We ran r2SCAN meta-GGA on YNi2Au3 (Cm) and found that its density is 13.38 g/cm³, its energy above competing phases is 43 meV/atom, its cohesive energy is 4.41 eV/atom and its states at Fermi level is 0.31 per eV per atom.
We ran r2SCAN meta-GGA on Sc2Rh (P4/mmm) and found that its density is 5.50 g/cm³, its cohesive energy is 5.19 eV/atom and its states at Fermi level is 0.468 per eV per atom.
When Ca<sub>3</sub>ZrSe<sub>4</sub> (calcium zirconium selenide) (#156) is calculated with r2SCAN+rVV10, the density is 4.58 g/cm³, the energy above competing phases is 118 meV/atom and the cohesive energy is 4.96 eV/atom.
When MgVMo<sub>3</sub>N<sub>6</sub> (magnesium vanadium molybdenum nitride) (#188) is calculated with DFT (PBEsol), the density is 6.85 g/cm³, the energy above competing phases is 36 meV/atom and the states at Fermi level is 0.45 per eV per atom.